| Crystal | Space group | Case | Theory | Maximum phonon energy [meV] |
|---|---|---|---|---|
| Y8C3OSe4 | R-3m | - | r2SCAN meta-GGA | 60 |
| Ba2PtCu | R3m | - | r2SCAN meta-GGA | 20 |
| 1T-RhTe2 | P-3m1 | - | PBEsol with spin–orbit coupling | 25 |
| NdZn₅ | P6/mmm | - | r2SCAN meta-GGA | 31 |
| ordered ZnSe₀.₂₅S₀.₇₅ | P4̄3m | p-type conduction | PBEsol on HSE06 bands with spin–orbit coupling | 41 |
| half-Heusler MgCuSn | - | - | r2SCAN meta-GGA | 30 |
| Zr₄Al₁₁Ge | Pmmm | - | r2SCAN meta-GGA | 46 |
| YCoGa5 | P4/mmm | - | r2SCAN meta-GGA | 33 |
| La2MgNi2 | P4/mbm | - | r2SCAN meta-GGA | 26 |
| HfTa2C3 | Immm | - | r2SCAN meta-GGA | 88 |
| PrMg | Pm3̄m | - | r2SCAN meta-GGA | 26 |
| RhGa₄Al | I4/mcm | - | r2SCAN meta-GGA | 53 |
| CaRhIn₄ | Pmma | - | r2SCAN meta-GGA | 30 |
| Zr₁₀Ga₆N | P3̄1m | - | r2SCAN meta-GGA | 52 |
| Nb4GaSnC2 | P-6m2 | - | PBEsol with spin–orbit coupling | 81 |
| TiTe₄ | P4/mcc | - | r2SCAN meta-GGA | 31 |
| Nb3AsTe3 | P63/m | - | r2SCAN meta-GGA | 32 |
| TaRh2Zn | I4/mmm | - | r2SCAN meta-GGA | 29 |
| BaPdSn₃ | I4mm | - | r2SCAN meta-GGA | 22 |
| CoNiSi₄ | R3̄m | - | r2SCAN meta-GGA | 54 |
| Ag3Sn | I4/mmm | - | PBEsol with spin–orbit coupling | 20 |
| MgAg2Zn | Fm-3m | - | r2SCAN meta-GGA | 31 |
| SrLaAgSi₃ | Fmmm | - | r2SCAN meta-GGA | 55 |
| AlTi₄N₃ MAX phase | - | - | r2SCAN meta-GGA | 78 |